First-principles data

rev-vdW-DF2 predicts that the elementary step PH2* + * → PH* + H* on Mo5Si3(110) with Si termination (remark: the barrier may be too low, as DFT didn't follow the whole path) has a P–H distance in the transition state, breaking bond of 1.99 Å, an abs(ν_imag) at the TS, rigid slab of 547 1/cm, a q_ads(TS), net Bader charge of -0.57 e and a zero-point energy contribution to the forward activation barrier of -0.12 eV.